crystal & symmetry & system & method & nearest-neighbor distance of Na at the dislocation core, charge state +1 [Å] & Löwdin atomic charge of Na at the dislocation core (defect charge state +1) [e] & distance r from the core center, most stable site, charge state +1 [Å] & excess Voronoi volume of its most stable site in the clean dislocation core, for charge state +1 [%] \\
\hline
silicon & Fd$\bar{3}$m & Na interstitial at the 90° Shockley partial dislocation, Burgers vector 1/6⟨112⟩, line along ⟨110⟩, glide plane (111), core structure: glide set, with the single-period reconstruction, one defect per 15.4 Å of line & DFT (r2SCAN) & 2.69 & 0.76 & 3.3 & 1.2 \\
zinc telluride & F$\bar{4}$3m & Na_Zn substitutional defect at a 30° Shockley partial with Te core, dislocation with b = 1/6⟨112⟩ and u = ⟨110⟩ on the (111) slip plane, lowest-energy core found, one defect per 17.3 Å of dislocation & DFT (r2SCAN) & 2.88 & 0.60 & 0.4 & -2.2 \\